| Crystal | Symmetry | System | Theory | Strong-absorption onset (α = 10 μm⁻¹) [eV] | Reflectance at 589 nm [%] | Real part of the complex refractive index at 589 nm | Imaginary refractive index (589 nm) | Real part of the complex refractive index at 193 nm | Imaginary refractive index (193 nm) |
|---|---|---|---|---|---|---|---|---|---|
| LuScC3N6 | Cm | - | DFT (r2SCAN) | 3.514 | 17.45 | 2.435 | 0.000 | 2.000 | 1.099 |
| Sr2HfTiO6 | P4/mmm | at a pressure of 5 GPa | hybrid DFT (HSE06) | 4.826 | 12.13 | 2.069 | 0.000 | 1.949 | 0.745 |
| CsRbLa2O4 | P-6m2 | - | DFT (r2SCAN) | 4.615 | 11.16 | 2.003 | 0.000 | 2.257 | 0.826 |
| AuSbS2 | Pnma | - | M06-SX | 2.309 | 37.28 | 4.129 | 0.163 | 2.004 | 1.975 |